First-principles data

## Zr2C (dizirconium carbide) (space group No. 164), on the lattice of Nb2C
DFT-HSE06 results
DOS within ~0.2 eV of EF: 0.413 states/eV per atom
mean carrier speed at the Fermi energy: 4.068 10⁵ m/s

## C5NbRuW3 (space group No. 156)
DFT-PBEsol results
DOS within ~0.2 eV of EF: 0.277 states/eV per atom
modulus of rigidity (Hill average): 225.5 GPa
E_VRH: 562.3 GPa
elastic stiffness coefficient c11: 633.3 GPa
elastic stiffness coefficient c12: 236.3 GPa
elastic stiffness coefficient c13: 189.9 GPa

## HfNb8Ti (space group No. 65), +4.5% biaxial strain in the (010) plane, other dimensions held
HSE03 results
DOS within ~0.2 eV of EF: 1.308 states/eV per atom
strain energy Es: 68.13 meV atom⁻¹
mean in-plane normal stress in the tension-positive convention: 12.22 GPa

## AlCZr2 MAX phase
DFT-HSE06 results
DOS within ~0.2 eV of EF: 0.246 states/eV per atom

## Co2P2Zr (space group No. 164), +2% uniaxial strain along [11-20]
DFT-HSE06 results
DOS within ~0.2 eV of EF: 0.434 states/eV per atom
strain energy Es: 3.677 meV atom⁻¹
uniaxial tensile stress (negative in compression): 4.500 GPa

## TaW3 (space group No. 71), +2% biaxial strain in the (001) plane, other dimensions held
r2SCAN+SOC results
DOS within ~0.2 eV of EF: 0.338 states/eV per atom
mean carrier speed at the Fermi energy: 7.253 10⁵ m/s
strain energy Es: 25.34 meV atom⁻¹
mean in-plane normal stress in the tension-positive convention: 11.79 GPa

## InAu2Sb (space group Pm), +0.75% uniaxial strain along [010]
DFT-r2SCAN results
DOS within ~0.2 eV of EF: 0.385 states/eV per atom
mean carrier speed at the Fermi energy: 9.423 10⁵ m/s
strain energy Es: 0.224 meV atom⁻¹
uniaxial tensile stress (negative in compression): 0.305 GPa

## FeIrTiZn (space group No. 216)
DFT-PBEsol results
DOS within ~0.2 eV of EF: 0.902 states/eV per atom
mean carrier speed at the Fermi energy: 2.135 10⁵ m/s
spin polarization ratio near the Fermi energy: -74.46 %
maximum local spin moment: 1.026 Bohr magnetons

## Mg6IrAg2 (space group P-3m1), on the lattice of Mg6IrRh2
AM05 results
DOS within ~0.2 eV of EF: 0.346 states/eV per atom

## BaPdSnSi2 (space group I4mm)
rev-vdW-DF2 results
DOS within ~0.2 eV of EF: 0.374 states/eV per atom

## NbMo2Se2Te4 (space group P3m1), -1.5% biaxial strain in the (0001) plane
DFT-r2SCAN results
DOS within ~0.2 eV of EF: 0.508 states/eV per atom

## Ag3CuNi2Sn2 (space group No. 38)
MS-PBEl results
DOS within ~0.2 eV of EF: 0.459 states/eV per atom

## CN2Nb2Ta (space group No. 38)
AM05 results
DOS within ~0.2 eV of EF: 0.450 states/eV per atom

## Pd3Zn (space group No. 47), on the lattice of Rh3Zn
vdW-DF-cx results
remark: doubtful: the average over energy may be far from the value at the Fermi level itself, and can even change the other way
DOS within ~0.2 eV of EF: 0.809 states/eV per atom

## Ag4In2La (space group No. 139)
DFT-HSE06 results
DOS within ~0.2 eV of EF: 0.288 states/eV per atom

## AlCu2Ta (space group No. 123), on the lattice of TaRh2Al
DFT (LDA) results
DOS within ~0.2 eV of EF: 0.524 states/eV per atom